DFT results

An O atom (bonded to 1 In, 1 Ga and 1 Zn; 3.45 Å from the defect) at an O vacancy holding one H (charge +1; as H on metal; the missing O was bonded to 2 In and 1 Ga; nearest metals In at 2.1 Å, In at 2.2 Å, Ga at 2.9 Å, Zn at 3.8 Å and Zn at 4.1 Å) in a-InGaZnO4 (low density, 5.53 g/cc) was studied in r2SCAN meta-GGA (remark: such values missed their lab check; a learned potential made the glass), where its ¹⁷O quadrupolar coupling constant C_Q equals 5.47 MHz and its electric field gradient asymmetry parameter equals 0.40.